Computed values

When polar Pca2₁ ZrO₂ containing Ga on 6.25% of cation sites together with compensating O-site vacancies on 1.56% of O sites ((111) film at +1% biaxial strain, one quasi-random Zr30Ga2O63 cell) is calculated with r2SCAN+rVV10, the mass density is 5.921 g/cc and the effective polar optical phonon frequency is 278 cm^-1.

We ran r2SCAN+rVV10 on the reaction H* + H* → H2(g) (recombinative desorption) at neighbouring atoms of two dimers in one row (Si-H and Si-H) on Si(001)-(2×1)-H surface with the in-plane lattice strained +3.0% from its unstrained value (2.51 nm² cell) and found that its transition-state interatomic distance of the H–H bond made in the reaction is 0.83 Å, its transition-state interatomic distance of the Si–H bond broken in the reaction, smaller of two values is 2.19 Å, its TS bond length of the longer of the two Si–H bonds that are cleaved is 2.19 Å and its lower bound on the imaginary frequency of the transition state is 451 cm^-1.

When the reaction N-H* + MoO2(acac)2 → N-MoO2(acac)* + Hacac (MoO2(acac)2 = bis(acetylacetonato)dioxomolybdenum) on AlN(0001) with 0.75 ML NH₂ + 0.25 ML NH₃ on the surface Al atoms (1.00 nm² cell) is calculated with rev-vdW-DF2//r2SCAN+rVV10 (remark: r2SCAN+rVV10 missed its lab check on barriers; a higher saddle may lie on the way; an unconfirmed saddle; the polar slab has an unscreened field), the energy of the transition state with respect to the separated reactants is 1.04 eV.

We ran LAK on r2SCAN geometries on an In atom (bonded to 5 O; to 6 O without the defect; 3.14 Å from the defect) at an O vacancy (charge +2; the missing O was bonded to 2 In and 2 Zn; nearest metals Zn at 2.2 Å, Zn at 2.7 Å, In at 2.9 Å, Ga at 3.1 Å and Ga at 3.1 Å) in amorphous In-Ga-Zn oxide (In:Ga:Zn = 3:1:1) (remark: such values missed their lab check, which had only other elements; a learned potential made the glass) and found that its quadrupole coupling constant C_Q of ¹¹⁵In is 234 MHz.

We ran HISS on a Ge dangling bond (backed by two O and one Ge) with added F near the interface of GeO2 on Ge(001) (model 2) (1.2 Å into the amorphous GeO2 from interface 1) (remark: one site in one model; the site was built around H, so may be tight; a lower structure may be missing; not checked against measurements) and found that its E_b(F) at constant q = 0 (vs. free F atom, E_b > 0 means bound) is 5.12 eV, its binding energy E_b with respect to a free F atom (E_F at the Ge VBM, E_b > 0 if bound) is 4.37 eV, its F detachment energy to a free atom (electron chemical potential at Ge midgap, positive if bound) is 4.83 eV and its binding energy relative to an isolated F atom with the Fermi level at the Ge conduction band minimum (positive = bound) is 4.85 eV.

When MoCl5 adsorbed on bare Cu(111) (0.88 nm² cell) is calculated with optB88-vdW//r2SCAN+rVV10 (remark: not checked against measurements), the adsorption energy for molecular (undissociated) adsorption, negative if favourable is -2.68 eV.

We ran rev-vdW-DF2 on the elementary step CH₃NCH₂CHN(CH₂)CH₃* → CH₃N(CH₂)CHCHNCH₃* + H* at the Co/Si-terminated (100) surface of CoSi and found that its r(C···H) of the scissile bond in the transition structure is 1.56 Å, its abs(ν_imag) at the TS, rigid slab is 1127 cm^-1, its net charge on the adsorbate at the saddle point (Bader partitioning) is -0.84 e and its ZPE correction to E_a,fwd is -0.20 eV.

When Ni in an interstitial position in GeAsSe (space group Pnna) is calculated with HSE06 (remark: a lower state may be missing; less sure for a partly filled d or f shell; a charge may not be stable; this method missed its lab check), the (+/2+) double donor level above the valence band is 0.20 eV and the (+/2+) double donor level below the conduction band is 2.11 eV.

When polar orthorhombic (Pca21) ZrO2 with S on 6.25% of the anion sites (stress-free, Zr32O60S4 cell) is calculated with LDA, the mean strain-clamped static permittivity, electronic plus ionic is 28.0, the ε_11^S (static, a = long axis) is 23.3, the strain-clamped static dielectric constant ε_bb is 27.9 and the static dielectric constant along the polar c axis at fixed strain is 32.9.

We ran PBEsol on the jump of one host Cu atom into a neighboring Cu vacancy in CuAl2 (space group I4/mcm) (2.4 Å jump with fractional vector 0, 0, -0.5) (remark: not checked against measurements) and found that its forward hop barrier is 0.81 eV.

We ran transition-state theory on rev-vdW-DF2//r2SCAN+rVV10 on the reaction Mo(NMe2)4 → Mo(NMe2)3* + NMe2* (Mo(NMe2)4 = tetrakis(dimethylamido)molybdenum) at a full inhibitor layer of bis(dimethylamino)dimethylsilane (bound by SiMe2(NMe2)2 → SiC4H12N* + C2H6N*; 1.3 per nm²) on clean (110) facet of W (1.48 nm² cell, gas at 10 Pa) (remark: not checked against measurements; the inhibitors move aside, over an unknown barrier; with estimated vibrations) and found that its lg(k/s⁻¹) for the reaction starting from the adsorbed state, 250 °C is -15.0.

We ran CCSD(T)//ωB97X-D3(BJ) on the fragmentation of gaseous WCl₃(OH) into WCl₃ and OH⁻ upon electron capture (remark: not checked against measurements) and found that its thermodynamic threshold (T = 0 K) is 2.34 eV.

When Mn on Si's site in 4H-SiC (space group P63mc) (4H polytype, charge 0, spin 3/2, on the hexagonal site of Si, about C3v symmetry, nucleus: Si with 4 C at 1.88 to 1.89 Å, 3.09 Å from the atom with the most spin, mean of 6 alike) is calculated with DD-PBE0 on HSE06 geometries (remark: may be spin-contaminated; the isotropic part lacks core polarization), the ²⁹Si isotropic hf coupling (A_xx + A_yy + A_zz)/3 is -9.93 MHz and the axial spin-dipolar term b of the ²⁹Si A-tensor (A∥ = a_iso + 2b) is -0.75 MHz.

When an O atom (bonded to 2 In and 1 Ga; 1.62 Å from the defect) at an O vacancy holding two H (charge +2; as one H on metal and a hydroxyl; the missing O was bonded to 1 In, 2 Ga and 1 Zn; nearest metals Ga at 1.7 Å, Ga at 2.2 Å, In at 2.4 Å, Zn at 2.5 Å and Zn at 3.6 Å) in a-InGaZnO (In:Ga:Zn = 1:2:1) is calculated with r2SCAN (remark: not checked against measurements; a learned potential made the glass; without the cell's charged background, about 0.2 eV higher per unit of positive charge; with the core hole its sign may differ), the initial-state O 1s core-level shift (CLS) from the mean O binding energy in the defect-free film is -0.32 eV and the initial-state O 1s core-level shift (CLS) from the same atom's binding energy in the pristine structure is 0.26 eV.

When an ordered monolayer of the aminosilane C16H21NSi (O-H* + R-SiMe2(NMe2) → O-SiMe2R* + HNMe2, R = biphenyl-4-yl) on α-quartz SiO₂(0001) surface with a geminal silanol density of 9.7 nm⁻² (3.25 molecules per nm², 2 per cell) is calculated with rev-vdW-DF2 (remark: not checked against measurements), the reaction energy per molecule relative to the uncoated surface and gas-phase molecules (negative = favorable) is -0.44 eV and the area-normalized reaction energy with respect to the uncoated substrate and the vapor (negative values favorable) is -1.4 eV/nm².

When the aqueous cleavage of the Si-O bond of Si-OH at a corner of the cage Si4O6, whose other corners bear H (a cluster model of SiO2) by H3PO4 (3 further explicit waters, etchant at 1 mol/L, an alternative to the lowest path found, associative path) is calculated with ωB97M-V/SMD//B3LYP-D4 (remark: this method missed its lab check), the Gibbs energy of activation at 25 °C taken as the largest increase from the reactants or any preceding minimum is 52.8 kJ/mol.

We ran r2SCAN on H interstitial near the amorphous Al₂O₃/amorphous SiO₂ interface (4.9 Å into the amorphous Al2O3 from interface 2, bonded to 1 O at charge +1, bonded to 2 Al at charge -1, Fermi level at the VBM of amorphous Al2O3, against H2 molecules) (remark: one site in one model; includes a wider rearrangement of the stack; not converged with the cell's size; not checked against measurements) and found that its defect formation energy in charge state -1 is 3.34 eV.

When the reaction N-H* + SiMe(NMe2)3 → N-SiMe(NMe2)2* + HNMe2 (SiMe(NMe2)3 = tris(dimethylamino)(methyl)silane) on amorphous Si₃N₄ with 4.3 NH₂ and 4.3 NH per 100 Å² of surface (1.16 nm² cell) is calculated with optB88-vdW//r2SCAN+rVV10 (remark: not checked against measurements; its edge-sharing tetrahedra may be unusually reactive; one patch of a glass that a learned potential made; the slab has a lower form), the energy of the adsorbed products relative to the separated reactants is -1.22 eV, the ΔE_r for non-interacting reactants going to non-interacting products is -0.66 eV and the desorption energy of the gaseous by-product is 0.55 eV.

We ran rev-vdW-DF2 on atomic P adsorbed on Ir(211) (remark: this method missed its lab check) and found that its energy of formation from PH₃(g) and H₂(g) is -2.80 eV.

We ran scalar-relativistic r2SCAN on an isolated pair of neutral Sb and Os atoms (lowest electronic state found) and found that its highest occupied molecular orbital (HOMO) energy at r = 0.9 Å is -4.13 eV, its highest occupied molecular orbital (HOMO) energy at r = 1 Å is -4.56 eV, its highest occupied molecular orbital (HOMO) energy at r = 1.1 Å is -4.39 eV, its highest occupied molecular orbital (HOMO) energy at r = 1.2 Å is -4.08 eV, its highest occupied molecular orbital (HOMO) energy at r = 1.3 Å is -3.69 eV and its highest occupied molecular orbital (HOMO) energy at r = 1.4 Å is -4.67 eV.

When a Zn atom (with a share of the trapped electrons; neighbours O at 1.98, 1.98 and 2.01 Å; nearest metal In at 2.62 Å; 5.42 Å from the defect) at interstitial H (charge -1; as a hydroxyl; nearest metals In at 2.6 Å, In at 2.8 Å, In at 2.9 Å, Ga at 3.0 Å and In at 3.1 Å) in a-InGaZnO (In:Ga:Zn = 2:2:1) is calculated with r2SCAN (remark: such values missed their lab check; a learned potential made the glass; the structure isn't a minimum in HSE06; metals trap two of the electrons, and in HSE06 such forms are almost never as stable as charge +1; includes a lasting rearrangement of the glass), the ⁶⁷Zn C_Q is 6.7 MHz and the asymmetry parameter η of the electric field gradient tensor is 0.69.

When one Ru atom on free-standing monolayer 1H-TaS2 with one S vacancy in the upper face (where it lands from above) is calculated with rev-vdW-DF2 (remark: the same calculation in r2SCAN+rVV10 missed its lab check), the vertical displacement from the sheet midplane, upward positive is 1.66 Å.

When a Si dangling bond (backed by two Si and one Ge, a centre of the Pb family) near the interface of Si₀.₇₅Ge₀.₂₅(001)/SiO₂ interface with Si₀.₇₅Ge₀.₂₅ pseudomorphically strained to Si (0.9 Å into the Si0.75Ge0.25 from interface 1) is calculated with r2SCAN (remark: one site in one model; one charge is only metastable; the same calculation in HSE06 failed its lab check on Si and SiC), the thermodynamic charge-state transition energy (+1/0) from the valence band top of Si₀.₇₅Ge₀.₂₅ is -0.28 eV.

We ran HSE06 on r2SCAN geometries on an O atom (bonded to 2 Ga and 1 Zn; 3.68 Å from the defect) at an O vacancy (charge 0; the missing O was bonded to 2 In, 1 Ga and 1 Zn; nearest metals In at 1.8 Å, Zn at 1.9 Å, Ga at 2.2 Å, In at 2.7 Å and Zn at 3.2 Å) in amorphous InGaZnO₄ (a-InGaZnO₄) (remark: such values missed their lab check; a learned potential made the glass) and found that its ¹⁷O NMR quadrupolar coupling parameter C_Q is 5.63 MHz.

When InGaZnO4 (R3m) with Ge on 6.25% of the In sites (7.7×10²⁰ cm⁻³) (crystal with Ga and Zn in separate layers, periodic array of neutral dopants, at the undoped r2SCAN lattice, no spin-orbit coupling) is calculated with r2SCAN (remark: the same calculation in HSE06 missed its lab check), the optical effective mass along the c axis (undoped host, rigid bands, same electron concentration) is 0.395 m0 and the conductivity effective mass perpendicular to c (pristine host, rigid-band model, same electron density) is 0.389 m0.

We ran HSE06 + Boltzmann transport with a constant mean free path on HfNiAl (space group P-62m) (r2SCAN structure) (remark: the same calculation in r2SCAN missed its lab check; so anisotropic that a polycrystal's value can lie far from the mean) and found that its ordinary Hall coefficient R_0 at 295 K in a weak field parallel to a (negative for electron-like carriers) is 2.69 ×10⁻¹⁰ m³/C, its 295 K low-field ordinary Hall coefficient (B along c, electrons negative, holes positive) is 139 ×10⁻¹⁰ m³/C and its directionally averaged low-field Hall coefficient R_0 at T = 295 K is 48.2 ×10⁻¹⁰ m³/C.

When a Zn atom (neighbours O at 1.98, 1.99 and 2.01 Å; H at 1.67 Å; nearest metal Zn at 2.73 Å; 1.67 Å from the defect) at an O vacancy holding one H (charge +1; as H on metal; the missing O was bonded to 1 In, 1 Ga and 2 Zn; nearest metals Zn at 1.9 Å, Zn at 1.9 Å, In at 2.3 Å, Ga at 2.9 Å and Ga at 3.6 Å) in a-InGaZnO (In:Ga:Zn = 1:1:2) is calculated with r2SCAN (remark: such values missed their lab check; a learned potential made the glass), the ⁶⁷Zn C_Q is 22.7 MHz and the asymmetry parameter η of the electric field gradient tensor is 0.28.

When gaseous SbCl2(SH)⁺ (doublet, cation of: dichloro(sulfanyl)antimony) is calculated with ωB97X-D3(BJ), the ZPE is 0.324 eV, the ω_min (harmonic) is 116 cm^-1 and the largest harmonic wavenumber is 2703 cm^-1.

When a vacancy of S beside a vacancy of S across the layer in free-standing monolayer SnS (puckered) is calculated with dielectric-dependent range-separated hybrid r2SCAN (remark: an unsure charge correction; such values missed their lab check), the (+/2+) double donor level above the valence band is 1.01 eV, the (+/2+) double donor level below the conduction band is 2.07 eV, the position of the +2/+1 defect transition level relative to E_vac is -4.66 eV, the (2-/-) double acceptor level above the valence band is 2.18 eV, the (2-/-) double acceptor level below the conduction band is 0.90 eV and the position of the -1/-2 defect transition level relative to E_vac is -3.49 eV.

We ran PBEsol on the band of the antisymmetric Mo-O stretch of O bonded to Mo and Zn (one mode per cell) at the reacting site after the step O-H* + MoO2Cl2 → O-MoO2Cl* + HCl on hydroxylated wurtzite ZnO(0001) surface at a bridging OH coverage of 5.6 nm⁻² (1.1 nm² cell) (remark: not checked against measurements; the slab has an unscreened polarization field; the product may have lower forms) and found that its infrared band strength per cell for out-of-plane polarisation is 0.9 km/mol.

We ran r2SCAN+rVV10 on Pca21-phase ZrO₂ doped with 12.5% Gd and 6.25% Ti (cation-site basis) and containing 3.12% compensating O vacancies (O-site basis) (stress-free, one quasi-random Zr26Gd4Ti2O62 cell) (remark: the polar phase is strongly distorted) and found that its cell volume normalised by the number of cation sites is 34.32 Å^3 and its mean polar displacement of the anions from their fluorite sites is 0.212 Å.

We ran r2SCAN+rVV10 on Hf dopant on the Zr site at the 180° (010) domain wall in orthorhombic Pca2_1 ZrO₂ (with the tetragonal pattern kept and the polar layers in register, charge 0, defect at (0, 0, 0) of the non-polar parent's cell, one defect per 54 Å² of wall) and found that its min. Hf bond length (most stable DW site) is 2.02 Å, its Q_B(Hf), lowest-energy site at the wall is 2.73 e, its distance from Hf to its nearest bonded neighbour in the preferred domain is 2.03 Å and its net atomic charge of Hf from Bader analysis, preferred domain is 2.73 e.